Computed values

| Formula | Space group | System | Method | Remark | Result |
|---|---|---|---|---|---|
| diamond cubic elemental silicon | - | vanadium interstitial, lowest formation energy configuration for each q | DD-r2SCAN | the spin is unsure | (+2/+1) CTL above the VBM 0.40 eV; d(ET − EV)/dp, +2/+1 level -8 meV/GPa; pressure dependence of the (+2/+1) level depth below EC, d(EC − ET)/dP -9 meV/GPa |
| Se substituting for P in free-standing puckered monolayer black phosphorus | - | - | rev-vdW-DF2 | such values missed their lab check | (+1/0) CTL above the VBM 0.01 eV; donor ionization energy (+1/0) 0.77 eV; Fermi-level position of the +1/0 charge-state transition, with the vacuum level as zero -5.15 eV; acceptor ionization energy (0/-1) 0.90 eV; (0/-1) CTL below the CBM -0.12 eV; Fermi-level position of the 0/-1 charge-state transition, with the vacuum level as zero -4.26 eV |
| Sb on Mo's site in free-standing monolayer 2H-MoS2 | - | - | r2SCAN+rVV10 + spin-orbit coupling | such values missed their lab check | (+1/0) CTL above the VBM -0.01 eV; donor ionization energy (+1/0) 1.74 eV; Fermi-level position of the +1/0 charge-state transition, with the vacuum level as zero -6.14 eV; acceptor ionization energy (0/-1) 0.83 eV; (0/-1) CTL below the CBM 0.90 eV; Fermi-level position of the 0/-1 charge-state transition, with the vacuum level as zero -5.29 eV |
| monoclinic indium gallium zinc oxide | P2/m, no. 10 | native Ga interstitial, ordered cations, spin moment of 1 μB in the +2 charge state and 0 μB in the +1 charge state, with the +2 state in a metastable geometry | HISS | one charge is never the lowest (negative U); the same atoms are lower as another defect; this method missed its lab check | (+2/+1) CTL above the VBM 3.19 eV; (+2/+1) CTL below the CBM 0.85 eV |
| c-boron nitride | - | Ru interstitial | G₀W₀@r2SCAN + r2SCAN relaxation energies | a lower state may be missing; not converged with the cell's size; less sure for a partly filled d or f shell; the host's gap may be too narrow; not checked against measurements | acceptor ionization energy (0/-1) 5.21 eV; (-1/-2) CTL above the VBM 5.87 eV |
| Ge_Sn point defect in suspended monolayer SnO | - | - | r2SCAN+rVV10 + spin-orbit coupling | one charge is never the lowest in HSE06 (negative U); an unsure charge correction; such values missed their lab check | (+2/+1) CTL above the VBM 0.20 eV; (+2/+1) CTL below the CBM 3.21 eV; Fermi-level position of the +2/+1 charge-state transition, with the vacuum level as zero -5.66 eV |
| Sn_Mo point defect in suspended monolayer 2H-MoSe₂ | - | - | rev-vdW-DF2 | such values missed their lab check | (+1/0) CTL above the VBM 0.05 eV; donor ionization energy (+1/0) 1.44 eV; Fermi-level position of the +1/0 charge-state transition, with the vacuum level as zero -5.48 eV; acceptor ionization energy (0/-1) 0.78 eV; (0/-1) CTL below the CBM 0.71 eV; Fermi-level position of the 0/-1 charge-state transition, with the vacuum level as zero -4.75 eV |
| rutile germanium(IV) oxide | P4₂/mnm, no. 136 | Si interstitial | HSE06 | a lower state may be missing; the host's gap may be too narrow; this method missed its lab check | (+4/+2) CTL above the VBM 2.85 eV; (+4/+2) CTL below the CBM 0.96 eV |
| 2H-WSe2 | P63/mmc | Er on W's site | G₀W₀@r2SCAN + r2SCAN+rVV10 relaxation energies | a charge may not be stable; not converged with the cell's size; not checked against measurements; 4f levels left out | (-2/-3) CTL above the VBM 1.45 eV |
| 1T-hafnium(IV) sulfide | P3̄m1, no. 164 | Sn replacing Hf | DD-RSH-CAM | - | acceptor ionization energy (0/-1) 1.72 eV; (0/-1) CTL below the CBM 0.33 eV |
| 3C-gallium monophosphide | - | O replacing P, total magnetic moment 1 μB for q = 0 and 0 μB for q = -1 | HISS | this method missed its lab check | acceptor ionization energy (0/-1) 1.79 eV; (0/-1) CTL below the CBM 0.76 eV |
| LiNbO3-type lithium metatantalate | - | W interstitial | DD-RSH-CAM | a lower state may be missing; spin-orbit coupling matters here, and is left out; less sure for a partly filled d or f shell; this method missed its lab check | (+1/0) CTL above the VBM 5.61 eV; donor ionization energy (+1/0) 1.01 eV |